Calculated properties

When a free-standing 0.73 nm diameter [100] nanowire of cubic Co in Fm-3m, cubic (14 atoms/cell, 300 K, I ∥ wire axis) is calculated with r2SCAN on rescaled PBEsol geometries (remark: not checked against measurements), the ballistic conductance G_b is 7.35 G₀, the area-normalized ballistic conductance is 1.32 ×10¹⁵ S/m², the ballistic conductance per area normalized to the bulk value is 1.05, the σ/σ_bulk in the constant relaxation time approximation with τ = τ_bulk is 0.932 and the relative contribution of the majority spin channel to the total ballistic conductance is 46 %.

We ran r2SCAN meta-GGA on hexagonal Hg3La in P63/mmc, hexagonal and found that its lattice parameter a is 6.904 Å and its c-axis lattice parameter is 5.034 Å. As measured, it has a = 6.816, c = 4.971 Å (Ni3Sn type, hexagonal).